DFT results

transition-state theory on optB88-vdW//r2SCAN+rVV10 predicts that the reaction O-H* + Ru(EtCp)2 → O-Ru(EtCp)* + EtCpH (Ru(EtCp)2 = bis(ethylcyclopentadienyl)ruthenium) at a full inhibitor layer of (dimethylamino)trimethylsilane (bound by SiMe3(NMe2) + H* → SiC3H9* + C2H7N; 2.5 per nm²), less one molecule per cell, on (101) surface of α-cristobalite SiO2 with 4.9 single Si-OH groups per nm² (1.63 nm² cell, gas at 10 Pa) (remark: not checked against measurements; the separated products may be too high; with estimated vibrations) has a log10 of the first-order rate constant for desorption of the gaseous product in s⁻¹ at 250 °C of 8.2.